First-principles data

Within r2SCAN, Mg<sub>2</sub>Nb<sub>2</sub>O<sub>7</sub> (space group No. 12) is found to have an E<sub>form</sub> of -2.93 eV per atom.
Ba<sub>4</sub>Sb<sub>2</sub>O (space group No. 107) was studied in HSE06, where its E<sub>form</sub> equals -1.68 eV per atom.
Pt<sub>9</sub>Ag<sub>17</sub>Tl (space group No. 160) (NM calculation) was studied in r2SCAN, where its E<sub>form</sub> equals -0.04 eV per atom.
Ag<sub>2</sub>MgGeSe<sub>2</sub>S<sub>2</sub> (space group No. 5) was studied in r2SCAN, where its E<sub>form</sub> equals -0.58 eV per atom.
Within r2SCAN, CaLaAl<sub>3</sub>O<sub>7</sub> (space group No. 4) is found to have an E<sub>form</sub> of -3.45 eV per atom.
Mn<sub>4</sub>FeGa (space group No. 71) was studied in r²SCAN+rVV10, where its E<sub>form</sub> equals -0.09 eV per atom.
Within r²SCAN+rVV10, Ba4Cu (space group Cmce) is found to have an E<sub>form</sub> of 0.03 eV per atom.
Within r2SCAN, La<sub>2</sub>Rh<sub>3</sub>Al<sub>5</sub> (space group No. 72) is found to have an E<sub>form</sub> of -0.85 eV per atom.
ScSn<sub>3</sub> (space group No. 221) (NM calculation) was studied in r²SCAN+rVV10, where its E<sub>form</sub> equals -0.26 eV per atom.
Within HSE06, Cu16Cd7SnSi8S32 (space group Cm) is found to have an E<sub>form</sub> of -0.64 eV per atom.
Within r2SCAN, CaNiF<sub>6</sub> (space group No. 148) is found to have an E<sub>form</sub> of -2.68 eV per atom.
Sm<sub>16</sub>Zn<sub>7</sub>GaSb<sub>32</sub> (space group No. 121) was studied in r²SCAN+rVV10, where its E<sub>form</sub> equals -0.86 eV per atom.
LuCuO3 (space group Pnma) was studied in HSE06, where its E<sub>form</sub> equals -2.00 eV per atom.
In<sub>3</sub>CrO<sub>6</sub> (space group No. 148) was studied in r²SCAN+U+rVV10, where its E<sub>form</sub> equals -2.04 eV per atom.
Within r2SCAN, Cr3Al2B4 (space group Immm) is found to have an E<sub>form</sub> of -0.33 eV per atom.
MnGa<sub>7</sub>Ta<sub>8</sub>F<sub>48</sub> (space group No. 1) was studied in PBE0, where its E<sub>form</sub> equals -3.00 eV per atom.
Within r2SCAN, Nd<sub>6</sub>P<sub>4</sub>Te (space group No. 63) is found to have an E<sub>form</sub> of -1.65 eV per atom.
Within r²SCAN+rVV10, Zr<sub>3</sub>BeP<sub>2</sub> (space group No. 62) is found to have an E<sub>form</sub> of -1.21 eV per atom.
Rb<sub>2</sub>NaBiSe<sub>4</sub> (space group No. 121) was studied in r²SCAN+rVV10, where its E<sub>form</sub> equals -0.89 eV per atom.
Within r2SCAN, Mg<sub>4</sub>Ti<sub>5</sub>TaO<sub>16</sub> (space group No. 1) is found to have an E<sub>form</sub> of -3.17 eV per atom.
ZrGa (space group I41/amd) was studied in r2SCAN, where its E<sub>form</sub> equals -0.72 eV per atom.
Measurements on CdF2 (Fm-3m) find a formation enthalpy of -690 kJ/mol (298 K). fluorite cadmium fluoride (space group No. 225) was studied in r²SCAN+rVV10, where its E<sub>form</sub> equals -2.53 eV per atom.
In<sub>4</sub>HfSe<sub>8</sub> (space group No. 160) was studied in r²SCAN+rVV10, where its E<sub>form</sub> equals -0.85 eV per atom.
CrSeBr (space group Pmmn) was studied in r²SCAN+rVV10, where its E<sub>form</sub> equals -0.94 eV per atom.
As measured, BaMoO4 (I41/a) has a formation enthalpy of -370 kcal/mol, or -2.67 eV/atom (298 K). tetragonal barium molybdate was studied in HSE06, where its E<sub>form</sub> equals -2.58 eV per atom.
Within r²SCAN+rVV10, Y(SeO<sub>3</sub>)F (space group No. 14) is found to have an E<sub>form</sub> of -2.64 eV per atom.
Ba<sub>24</sub>CrHf<sub>5</sub>O<sub>36</sub> (space group No. 2) was studied in r2SCAN, where its E<sub>form</sub> equals -3.05 eV per atom.
Na<sub>2</sub>MnGeO<sub>4</sub> (space group No. 7) was studied in r²SCAN+U, where its E<sub>form</sub> equals -2.02 eV per atom.
Within r2SCAN, Nb<sub>2</sub>PdAl<sub>3</sub> (space group No. 194) is found to have an E<sub>form</sub> of -0.64 eV per atom.
Within r2SCAN, CdHf<sub>6</sub>N<sub>4</sub> (space group No. 63) is found to have an E<sub>form</sub> of -1.35 eV per atom.
Within r²SCAN+rVV10, Sb8Se9S3 (space group P-1) is found to have an E<sub>form</sub> of -0.29 eV per atom.
Within r2SCAN, Hg<sub>3</sub>ZnSe<sub>4</sub> (space group No. 121) is found to have an E<sub>form</sub> of -0.40 eV per atom.